Computed values

Crystal & Case & Theory & Remark & Result \\
\hline
(000$\bar{1}$) face of 4H-SiC with a monolayer of F, one on each top C atom & etch step F(g) → F (on its neighbour Si), with the surface's C-Si parted (the first reaction of F• near the C-Si back bond of (*Si)3CF), 0.98 nm² supercell & r2SCAN+rVV10 & on the hexagonally stacked one of this polytype's two terraces & length of the new Si-F bond in the product 1.59 Å \\
a-SiO$_{2}$ with a surface fluorine concentration of 4.1 at./nm² & etch step (*O)3SiF + HF(g) + HF(g) → (*O)2SiF2 + *OH + HF(g) (HF breaking the Si-O back bond, with a second HF as the proton's relay), at the silicon atom that originally has one 1.56 Å Si-F bond and 1.61, 1.62 and 1.64 Å Si-O bonds, losing the 1.64 Å bond, 1.45 nm² per cell & r2SCAN+rVV10 & one patch of a glass that a learned potential made; one site of one small amorphous model; the surface is metastable, as it has a lower form & length of the new Si-F bond in the product 1.57 Å; length of the new O-H bond in the product 0.96 Å \\